Calculated properties

Crystal, Space group, Case, Functional, Remark, Result
isolated Y⁰–Pd⁰ atom pair, -, "spin treatment: unrestricted, state: lowest found", scalar-relativistic r²SCAN, -, ⟨S²⟩(R = 1.3 Å) 0.77; ⟨S²⟩(R = 1.4 Å) 0.76; ⟨S²⟩(R = 1.5 Å) 0.76; ⟨S²⟩(R = 1.6 Å) 0.76; ⟨S²⟩(R = 1.8 Å) 0.76; ⟨S²⟩(R = 2 Å) 0.77
gaseous TeBr2, -, name: tellurium dibromide, ωB97M-V//ωB97X-D3(BJ), -, "E(cation, optimized) − E(cation, neutral geometry) -0.06 eV; ΔE for anion relaxation from the neutral equilibrium structure -1.51 eV"
gas-phase reaction Al(C2H5)I2 → Al(C2H5)I + I, -, -, a collision-limit estimate on ωB97M(2)//PBE0-D3(BJ) with Lindemann falloff, not checked against measurements, "log10 of an upper bound on the rate constant in s⁻¹ at 300 °C, in 100 Pa of N2 -14.1"
oxygen-deficient Lu-doped rutile TiO2 (2 Ti-site Lu and 1 O vacancy in 12 f.u.), -, "minimum-energy configuration among those sampled, fully optimized, Pm symmetry, axes as in undistorted rutile, ordered a ≤ b", DFT (LDA), "the same calculation in r2SCAN+rVV10 missed its lab check; the rutile cell can't hold a distortion that may lower it; the cell is polar, so this may be a frozen ferroelectric's response; undoped rutile TiO2 comes out much too soft", soft-mode frequency (E ∥ a) 23 cm^-1; ω_soft (E ∥ b) 23 cm^-1; soft-mode frequency ωs in the c direction 87 cm^-1; Δε_soft/ε_ion along a 0.12; proportion of the ionic dielectric response along b arising from the soft phonon 0.12; ratio of the soft-mode dielectric strength to the ionic permittivity along c 0.20
diamond cubic Si, Fd-3m, "molybdenum interstitial (Mo(i)), ground-state structure at each charge state q", DFT-HSE06, -, "relaxation volume of the defect with charge 0 2.8 Å^3; rate of change of formation energy with (001) in-plane biaxial tensile strain at charge 0 -21 meV/%; strain coefficient of the formation energy for uniaxial stress along [110], tension positive, charge state q = 0 -10 meV/%"
monoclinic (P21/c) Hf0.5Zr0.5O2 with Y on 6.25% of the cation sites and F on 3.12% of the anion sites, -, "stress-free, one quasi-random Hf15Zr15Y2O62F2 cell", DFT-PBEsol, not checked against measurements, shortest edge length of the pseudo-cubic unit cell 5.145 Å; intermediate pseudo-cubic cell parameter 5.201 Å; length of the longest pseudocubic cell edge 5.309 Å
Cu(100) (clean surface), -, "ordered monolayer of the phosphonic acid C12H27O3P (R-PO(OH)2 → RPO3H* + ½ H2, R = dodecyl), surface density 3.94 molecules per nm², 1 in each cell", BEEF-vdW on rev-vdW-DF2 geometries, this kind of calculation missed its lab check; such changes were mostly too negative, ΔΦ -1.23 eV
gas-phase ion-pair formation e⁻ + SnMe2(NH2) → SnMe(NH2)⁺ + CH3⁻ + e⁻, -, -, r²SCAN-D4//ωB97X-D3(BJ), not checked against measurements, thermochemical threshold at 0 K 9.19 eV